{"formula": "Ti5Sn2C3", "sg": "R-3m", "xc": "r²SCAN", "mean interband ε2 from 800 to 2500 nm": 30}
{"formula": "Ca2Ga3Al4Ge", "sg": "P-4m2", "xc": "r²SCAN", "mean interband ε2 from 800 to 2500 nm": 20}
{"formula": "SrPtGa2Ge", "sg": "Imm2", "xc": "r²SCAN", "mean interband ε2 from 800 to 2500 nm": 22}
{"formula": "Hf3Zr3PtBi2", "sg": "P-62m", "xc": "r²SCAN", "mean interband ε2 from 800 to 2500 nm": 30}
{"formula": "Ni2RhPd", "sg": "I4/mmm", "xc": "r²SCAN", "mean interband ε2 from 800 to 2500 nm": 53}
{"formula": "CoRhPt2", "sg": "P4mm", "xc": "r²SCAN", "mean interband ε2 from 800 to 2500 nm": 63}
{"formula": "CaSc2Pd2", "sg": "P4/mbm", "xc": "r²SCAN", "mean interband ε2 from 800 to 2500 nm": 31}
{"formula": "Y2Al2SnSi", "sg": "Amm2", "xc": "r²SCAN", "mean interband ε2 from 800 to 2500 nm": 29}